Computed values

Within r2SCAN with HSE06 band edges, largely disordered Al₃Ir/a-ZrO₂, interfacial oxygen 2 nm⁻² (remark: a learned potential made the glass; doubtful) is found to have a Schottky barrier Φp of 4.349 eV.

Au(111) on β-gallia-type Ga₂O₃(100) was studied in r2SCAN+rVV10 (remark: this method failed a lab check: a work of adhesion's change between two substrates), where its work of separation equals 0.65 J/m2, its adhesion energy Wad (capped at twice the metal's surface energy) equals 0.65 J/m2 and its equilibrium contact angle equals 118 degrees.

the interface between Zr₅Ge₃ and α-Ga₂O₃(0001) was studied in r²SCAN, where its interface energy equals -4.00 J/m2.

Within r2SCAN+rVV10, a hexagonal CuScO₂(101̄0)/orthorhombic InGaN₂(010) [wurtzite (10-10)] junction is found to have a work of separation of 1.20 J/m2, a shortest nearest-neighbor distance across the interface of 2.26 angstrom and an interface dipole potential of 0.29 eV.

P63/mmc V2AlC(0001) on Fm-3m Rb2PtCl6(111) was studied in r2SCAN+rVV10, where its shortest nearest-neighbor distance across the interface equals 2.39 angstrom and its interface dipole potential equals -0.57 eV.

Within r²SCAN, Zr₃Ga/a-Al₂O₃ (remark: a learned potential made the glass) is found to have a work function of the separated electrode of 3.470 eV and an unrelaxed work of adhesion of 2.678 J/m2.

Within r2SCAN+rVV10 with HSE06 band edges, P-3m1 Nd2O3(0001) on P21/c Ag2SiS3(10-1) (remark: 4f levels left out) is found to have a VBO (Nd₂O₃ − Ag₂SiS₃) of 0.00 eV and a CBO (Nd₂O₃ − Ag₂SiS₃) of 2.76 eV.

Within r2SCAN+rVV10 with HSE06 band edges, hexagonal CdS(101̄0) on a trigonal CaZn₂P₂(0001) substrate is found to have a VBO (CdS − CaZn₂P₂) of -1.16 eV and a CBO (CdS − CaZn₂P₂) of -0.46 eV.

the interface between ScGa₂ and InP(110) was studied in r2SCAN with HSE06 band edges (remark: this method failed its lab check), where its Schottky barrier Φn equals 0.13 eV and its Schottky barrier Φp equals 1.21 eV.

largely disordered CdMg/a-ZrO₂, interfacial oxygen 7 nm⁻² was studied in r2SCAN with HSE06 band edges (remark: a learned potential made the glass; doubtful), where its Schottky barrier Φp equals 3.842 eV.

the interface between PtGe₂ and InAs(110) was studied in r2SCAN with HSE06 band edges (remark: this method failed a lab check: a barrier's change between two contacts on one III–V crystal; this method failed a lab check: a barrier's change between two nitrides or other such compounds on Si or Ge), where its Schottky barrier Φn equals -0.24 eV and its Schottky barrier Φp equals 0.49 eV.

a cubic ZrO₂(111) (distorted by relaxation)/fcc Pt(111) junction, which rearranged was studied in r2SCAN+rVV10 (remark: this method missed its lab check), where its film electronic permittivity (out-of-plane) equals 5.11.

Within r2SCAN+rVV10, a trigonal Ta₂C(0001)/cubic YSb(100) junction is found to have a work of separation of 2.60 J/m2, a shortest nearest-neighbor distance across the interface of 2.78 angstrom and a junction contact potential of 0.99 eV.

orthorhombic GeSe(100) on an orthorhombic Te₂SO₇(110) substrate was studied in r2SCAN+rVV10 with HSE06 band edges, where its VBO (GeSe − Te₂SO₇) equals 2.81 eV and its CBO (GeSe − Te₂SO₇) equals -0.68 eV.

a tetragonal ZrH₂(101)/rhombohedral GeTe(112̄0) junction was studied in r2SCAN+rVV10, where its shortest nearest-neighbor distance across the interface equals 2.38 angstrom and its interface dipole potential equals -0.91 eV.

CuAu(101) on BeO(101̄0) was studied in r2SCAN+rVV10 with HSE06 band edges, where its Schottky barrier Φn equals 5.62 eV.